DFT results

SnHfO₄ (Cmmm) | PBEsol | formation energy per atom: -2.7 eV atom⁻¹
HfV₃O₈ (Cmmm) | PBEsol (remark: doubtful: it includes the strain energy of another functional's geometry) | formation energy per atom: -2.8 eV atom⁻¹
Ni₃Si₅Sb (P3m1) | PBEsol | formation energy per atom: -0.3 eV atom⁻¹
Ge8Se3Te5 (Cm) | SCAN (remark: doubtful: it includes the strain energy of another functional's geometry) | formation energy per atom: -0.1 eV atom⁻¹